r2SCAN gives KSrPb2Hf2TiTaS12 [Pm] a formation energy of -1.47 eV per atom.

r²SCAN+rVV10 gives Cd₂HgSeTe₂ [Cmc2₁, No. 36] a formation energy of -0.44 eV per atom.

HSE06 predicts that CuGe2O5 [Pnma] has a formation energy of -1.43 eV per atom.

r²SCAN+rVV10 gives Ga₄GeSe₄ [I4̄, No. 82] a formation energy of -0.58 eV per atom.

r²SCAN+rVV10 gives Ag₂S₃Si [Imm2, No. 44] a formation energy of -0.41 eV per atom.

r²SCAN+rVV10 gives Be4Si2CN4 [I-4m2] a formation energy of -1.05 eV per atom.

r²SCAN+rVV10 gives SbSn₂Te₂ [R3m, No. 160] a formation energy of -0.21 eV per atom.

rev-vdW-DF2 gives C₃InTe [P6̄, No. 174] a formation energy of -0.10 eV per atom.

r²SCAN+U gives CuO₆Pt₃ [C2/m, No. 12] a formation energy of -0.74 eV per atom.

r2SCAN predicts that L10 FeNi [P4/mmm] has a formation energy of -0.10 eV per atom.

r2SCAN predicts that Nb₆PbSi [F4₁32, No. 210] has a formation energy of -0.21 eV per atom.

r2SCAN predicts that Nb₁₃ScZr [I4mm, No. 107] has a formation energy of 0.03 eV per atom.